Computed values

Calculations on a nanosheet of MoSTe (bilayer, 180° twist, Te on top of S) with DFT (LDA) (remark: doubtful) yield an E_vac − E_F of 6.08 eV.

With DFT (PBEsol), we obtain for V₃Mn₃SnPb [P3m1, no. 156] (superlattice period 2 + 2) a volume of 14.4 A^3/atom.